Simulation summary

## Hf4Ni3Au intermetallic (Pm, monoclinic)
BEEF-vdW results
volume: 17 Å3/atom